Formula; Case; Theory; Remark; Thermodynamic energy threshold E_thr at 0 K [eV]
gas-phase dissociative electron attachment e⁻ + BMe2(OSiH3) → BMe(OSiH3) + CH3⁻; -; B2GP-PLYP-D3(BJ)//ωB97X-D3(BJ); not checked against measurements; 4.30
gas-phase dissociative electron attachment e⁻ + Ru(CO)4(CNMe) → Ru(CO)3(CNMe)⁻ + CO; CNMe: methyl isocyanide; B2GP-PLYP-D3(BJ)//ωB97X-D3(BJ); not checked against measurements; 0.07
gas-phase dissociative ionization e⁻ + SiF2(OiPr) → SiF(OiPr) + F⁺ + 2 e⁻; -; CCSD(T)//ωB97X-D3(BJ); not checked against measurements; 21.82
gas-phase dissociative electron attachment e⁻ + GaCl2(OMe) → GaCl2 + OCH3⁻; -; r2SCAN-D4//ωB97X-D3(BJ); not checked against measurements; 2.01
dissociation of an isolated RuI(CO)₃ molecule into Ru(CO)₃ and I⁻ upon capture of a free electron; -; B2GP-PLYP-D3(BJ)//ωB97X-D3(BJ); not checked against measurements; -0.58
gas-phase dissociative electron attachment e⁻ + GeMe2Br2 → GeMe2Br + Br⁻; -; CCSD(T)//ωB97X-D3(BJ); not checked against measurements; 0.38
the gas-phase dissociative electron attachment e⁻ + nPrCOOH → CH3CH2CH2CO2⁻ + H; parent molecule: butyric acid; PBE0-D3(BJ)//ωB97X-D3(BJ); not checked against measurements; 1.34
the gas-phase dissociative ionization e⁻ + NbO(OH) → NbO + OH⁺ + 2 e⁻; -; B2GP-PLYP-D3(BJ)//ωB97X-D3(BJ); not checked against measurements; 17.61
gas-phase ion-pair formation e⁻ + HfF4(OMe2) → HfF3(OMe2)⁺ + F⁻ + e⁻; -; B2GP-PLYP-D3(BJ)//ωB97X-D3(BJ); not checked against measurements; 9.23
gas-phase dissociative ionization e⁻ + Rh(acac)(C2H4) → Rh(acac) + C2H4⁺ + 2 e⁻; acac: acetylacetonato; ωB97M-V//ωB97X-D3(BJ); "not checked against measurements; a ground state's spin is unsure; spin-contaminated"; 11.97
the gas-phase dissociative electron attachment e⁻ + ZrCp2Cl → ZrCp2 + Cl⁻; -; B2GP-PLYP-D3(BJ)//ωB97X-D3(BJ); not checked against measurements; 1.82
gas-phase DEA channel SiF₂(OH)₂ + e⁻ → SiF₂(OH) + OH⁻; -; ωB97M-V//ωB97X-D3(BJ); not checked against measurements; 4.24
the gas-phase dissociative ionization e⁻ + IrH2F2 → IrH2F + F⁺ + 2 e⁻; -; B2GP-PLYP-D3(BJ)//ωB97X-D3(BJ); not checked against measurements; 21.48
dipolar dissociation (DD) channel e⁻ + VO(NH₂) → [NH₂]⁻ + [VO]⁺ + e⁻ (gas phase); -; PBE0-D3(BJ)//ωB97X-D3(BJ); not checked against measurements; 10.08
dissociative electron attachment to gas-phase NSi₂H₆ producing SiH₃N⁻ and SiH₃; parent molecule: disilylaminyl radical; ωB97M-V//ωB97X-D3(BJ); not checked against measurements; 2.47
gas-phase ion-pair formation e⁻ + GeMe2(NH2) → GeMe(NH2)⁺ + CH3⁻ + e⁻; -; CCSD(T)//ωB97X-D3(BJ); not checked against measurements; 9.64
gas-phase DEA channel SiH(NiPr₂) + e⁻ → SiH + NiPr₂⁻; -; r2SCAN-D4//ωB97X-D3(BJ); not checked against measurements; 3.14
dipolar dissociation (DD) channel e⁻ + AlH(OH) → [OH]⁻ + [AlH]⁺ + e⁻ (gas phase); -; r2SCAN-D4//ωB97X-D3(BJ); not checked against measurements; 10.65
ion-pair dissociation of gaseous Zn(SH) into Zn⁺ and SH⁻ by electron impact; -; ωB97M-V//ωB97X-D3(BJ); not checked against measurements; 8.38
gas-phase dissociative ionization e⁻ + GaH2(OiPr) → GaH(OiPr)⁺ + H + 2 e⁻; -; r2SCAN-D4//ωB97X-D3(BJ); not checked against measurements; 10.12
the gas-phase dissociative ionization e⁻ + MoO2(OEt) → MoO(OEt)⁺ + O + 2 e⁻; -; ωB97M-V//ωB97X-D3(BJ); not checked against measurements; 13.71
DEA reaction of an isolated Al(SH) molecule yielding Al⁻ and neutral SH; -; PBE0-D3(BJ)//ωB97X-D3(BJ); not checked against measurements; 3.32
appearance of F⁺ from gaseous OsF₅ under electron impact (co-products: OsF₄ + 2 e⁻); -; ωB97M-V//ωB97X-D3(BJ); "not checked against measurements; a ground state's spin is unsure"; 20.54
gas-phase dissociative ionization e⁻ + HiPr-amd → (CH3)2CHNC(CH3)NH + iPr⁺ + 2 e⁻; parent molecule: N,N'-diisopropylacetamidine; PBE0-D3(BJ)//ωB97X-D3(BJ); -; 10.63